LDA gives ordered Mg0.5Zn0.5O(100) [P-4m2, tetragonal] (d_slab = 8.1 Å) an electron affinity χ of 4.00 eV.
MS1 predicts that Mg4Ag3Ga [P4/mmm, tetragonal] has a calculated band-gap energy of 0.00 eV.
optB88-vdW predicts that In on the Ti site (12-fold site) in Ti5Se4 [I4/m, tetragonal] (1/15 substitution) has an electronic density of states near the Fermi level (within about 0.4 eV) of 0.724 states/eV per atom.
PBEsol predicts that SrRh2Zn(11-20) [R-3m, rhombohedral] (d_slab = 10.9 Å) has a calculated band-gap energy of 0.00 eV.
HISS gives orthorhombic-I zirconium oxide(010) [Pbca, orthorhombic] (d_slab = 15.1 Å) an electron affinity χ of 2.90 eV. In experiments on ZrO2 (phase not stated), the electron affinity is 2.07 eV.
v2-sregTM predicts that Pt2In3(0001) [P-3m1, trigonal] (d_slab = 5.5 Å) has an electronic density of states near the Fermi level (within about 0.2 eV) of 0.433 states/eV per atom.
r²SCAN predicts that In on the Al site in Ca2Rh3Al [R-3m, rhombohedral] (1/4 substitution) has a ΔE_sub of 0.75 eV.
r²SCAN gives Ti on the vanadium site in Cs2AgVS4 [Fddd, orthorhombic] (1/4 substitution) (remark: doubtful: it includes the strain energy of another functional's geometry) a ΔE_sub of -0.22 eV.
HSE06 gives Ba6Mg5Ag(010) [Cmmm, orthorhombic] (d_slab = 9.0 Å) a work function of 2.62 eV.
HISS+SOC gives ordered In0.2Al0.8Sb(100) [I-4m2, tetragonal] (d_slab = 8.8 Å) a calculated band-gap energy of 1.36 eV.
r²SCAN gives Ti12Zn2AlGa [Fm-3] an electronic density of states near the Fermi level (within about 0.4 eV) of 1.107 states/eV per atom and a ΔE_mix vs. Pm-3 Ti6ZnGa and Pm-3 Ti6ZnAl of -0.013 meV per atom.
r2SCAN+rVV10 predicts that TaTi5Fe2 [P-4m2, tetragonal] has an electronic density of states near the Fermi level (within about 0.4 eV) of 1.318 states/eV per atom.
BLYP predicts that ZrIrGa2 [Cmcm, orthorhombic] has an electronic density of states near the Fermi level (within about 0.4 eV) of 0.461 states/eV per atom.
r2SCAN+D3(BJ)-ATM gives Be3Nb [R-3m] an electronic density of states near the Fermi level (within about 0.4 eV) of 0.282 states/eV per atom.
r²SCAN predicts that Se on the Sb site in Al7As5Sb2 [I-4m2, tetragonal] (1/4 substitution) has a cell parameter a of 4.085 Å, a unit cell dimension c of 40.66 Å, a mean dopant-site bond length (CN = 4) of 2.562 Å and an atomic volume change ΔΩ/Ω0 of -1.696 %.
SOGGA11 gives ordered Ta0.75Nb0.25CoP [Pm, monoclinic] a formation energy from the elements of -0.84 eV/atom.